the first intermediate on the reaction profile for In-As bond breaking in water with HCl as the etchant (InAs represented by the InCl2(H2O)-AsH2 cluster) (3 further explicit waters, etchant at 1 mol/L, its parts already together, a path on which the metal first binds the new group; at this point: with the bond whole and a new group other than water on the metal) was studied in B3LYP-D4/C-PCM, where its r(In–As_leaving) equals 2.598 Å. Within B3LYP-D4/C-PCM, the first intermediate on the reaction profile for In-As bond breaking in water with HF as the etchant (InAs represented by the InCl2(H2O)-AsH2 cluster) (3 further explicit waters, etchant at 1 mol/L, a path on which the metal first binds the new group; at this point: with the bond whole and a new group other than water on the metal) is found to have a r(In–As_leaving) of 2.591 Å, an internuclear separation R(In–F) of the new bond of 2.125 Å and an angle θ between the newly formed bond and the bond to the leaving group (LG) of 113 °. Within B3LYP-D4/C-PCM, the second intermediate in the aqueous cleavage of the In-As bond of InCl2(H2O)-AsH2 (a cluster model of InAs) by HF (3 further explicit waters, etchant at 1 mol/L, a path on which the metal first binds the new group; at this point: with the bond whole and a new group other than water on the metal) is found to have a r(In–As_leaving) of 2.736 Å, an internuclear separation R(In–F) of the new bond of 2.103 Å and an angle θ between the newly formed bond and the bond to the leaving group (LG) of 164 °. gaseous In(AsH3) (name: (arsine)indium) was studied in ωB97X-D3(BJ), where its interatomic distance d(In-As) equals 2.911 Å. the intermediate in the aqueous cleavage of the In-As bond of InCl2(H2O)-AsH2 (a cluster model of InAs) by OH⁻ (3 further explicit waters, etchant at 1 mol/L, hydrolysis; at this point: with the bond whole and no new group other than water on the metal) was studied in B3LYP-D4/C-PCM, where its r(In–As_leaving) equals 2.862 Å. Within B3LYP-D4/C-PCM, the first transition state for In–As bond cleavage in InCl2(H2O)-AsH2 (InAs cluster model) by HCl in water (3 further explicit waters, etchant at 1 mol/L, its parts already together, a path on which the metal first binds the new group; at this point: In-Cl forms) is found to have a r(In–As_leaving) of 2.592 Å, a magnitude of the imaginary vibrational frequency of 59 cm⁻¹, an indium–chlorine separation along the forming bond of 3.133 Å and an attack angle relative to the bond to the leaving group of 85 °. the second transition state of In-As bond breaking during aqueous etching of InAs with HCl (modeled by the InCl2(H2O)-AsH2 cluster) (3 further explicit waters, etchant at 1 mol/L, its parts already together, a path on which the metal first binds the new group; at this point: H transfer) was studied in B3LYP-D4/C-PCM, where its r(In–As_leaving) equals 2.592 Å and its magnitude of the imaginary vibrational frequency equals 755 cm⁻¹. the first intermediate in the aqueous cleavage of the In-As bond of In(OH)2(H2O)-AsH2 (a cluster model of InAs) by water (helped by NH3) (3 further explicit waters, etchant at 1 mol/L, a path on which the metal first binds the new group; at this point: with the bond whole and a new group other than water on the metal) was studied in B3LYP-D4/C-PCM, where its r(In–As_leaving) equals 2.590 Å, its internuclear separation R(In–N) of the new bond equals 2.266 Å and its angle θ between the newly formed bond and the bond to the leaving group (LG) equals 116 °. Within B3LYP-D4/C-PCM, the second transition state in the aqueous cleavage of the In-As bond of InCl2(H2O)-AsH2 (a cluster model of InAs) by acid hydrolysis with H3O⁺ (3 further explicit waters, etchant at 1 mol/L, hydrolysis; at this point: In-As breaks) (remark: the vibrations don't confirm a saddle) is found to have a r(In–As_leaving) of 3.950 Å and a magnitude of the imaginary vibrational frequency of 5 cm⁻¹. Within B3LYP-D4/C-PCM, the first transition state in the aqueous cleavage of the In-As bond of In(OH)2(H2O)-AsH2 (a cluster model of InAs) by HF2⁻ (3 further explicit waters, etchant at 1 mol/L, a path on which the metal first binds the new group; at this point: In-F forms) is found to have a r(In–As_leaving) of 2.580 Å, a magnitude of the imaginary vibrational frequency of 99 cm⁻¹, an indium–fluorine separation along the forming bond of 2.687 Å and an attack angle relative to the bond to the leaving group of 88 °. Within B3LYP-D4/C-PCM, the third saddle point along the reaction path for In–As bond rupture by H2SO4 in water-solvated In(OH)2(H2O)-AsH2 (cluster model for InAs) (3 further explicit waters, etchant at 1 mol/L, its parts already together, a path on which the metal first binds the new group; at this point: In-O forms) is found to have a r(In–As_leaving) of 2.635 Å, a magnitude of the imaginary vibrational frequency of 66 cm⁻¹, an indium–oxygen separation along the forming bond of 2.635 Å and an attack angle relative to the bond to the leaving group of 82 °. the second transition state in the aqueous cleavage of the In-As bond of In(OH)2(H2O)-AsH2 (a cluster model of InAs) by water (helped by NH3) (3 further explicit waters, etchant at 1 mol/L, a path on which the metal first binds the new group; at this point: 3 H transfers) was studied in B3LYP-D4/C-PCM, where its r(In–As_leaving) equals 2.637 Å and its magnitude of the imaginary vibrational frequency equals 1146 cm⁻¹.